Li5NbO5 (C2/m) / GGA-PBE / computed Eg^dir: 3.119 eV
LaAs3O8 (Cm) / LDA (remark: doubtful) / hole eff. mass (directional harmonic avg.): 3.558 m_0
ordered Ga0.5Sc0.5N (C2/m) / GGA-PBE / cell volume per atom: 10.8 Å³ per atom
Ga3NP2 (P3m1) / GGA-PBE / lattice parameter a: 3.690 Å / c-axis length: 9.041 Å / ρ: 4.441 g cm⁻³ / average nearest-neighbour interatomic distance: 2.180 Å
Pb2ScTaS6 (C2/m), +0.5% uniaxial deformation along [100] / GGA-PBE / computed energy band gap: 0.65 eV
In2AsBi (P-4m2) / GGA-PBEsol / lowest q = 0 optical phonon frequency ν_opt (minus sign if imaginary): 21.96 cm^-1
Mg3PAs (Cmme), -2.4% uniaxial deformation along [001] / GGA-PBEsol / longest Mg bond length in the first coordination shell: 2.667 Å / average strain perpendicular to the loading direction: 0.600 %
Mg2ZnO3 (P-6m2), under uniaxial strain of +2.4% in the [1-100] direction, other dimensions fixed / GGA-PBE / average nearest-neighbour interatomic distance: 2.052 Å / smallest first-neighbour distance of magnesium: 2.052 Å / longest Mg bond length in the first coordination shell: 2.166 Å